DFT-LDA predicts that the (11-20) surface plane of CuPt-ordered Ga<sub>2</sub>PAs (thickness t = 8.0 Å) (remark: doubtful: it includes the strain energy of another functional's geometry) has a surface energy per unit area of 0.9 J m-2.